| compound | method | formation energy [eV/atom] |
|---|---|---|
| monoclinic Cr$_5$Te$_8$ | SevenNet-l3i5 (machine-learned potential) | -0.3 |